adsorbed H atom on F-precovered Mo(321), F precoverage 10.8 × 10¹⁴ cm⁻², 1.11 nm² surface supercell | rev-vdW-DF2 | d(H_ads–Mo_surf), shortest 1.92 angstrom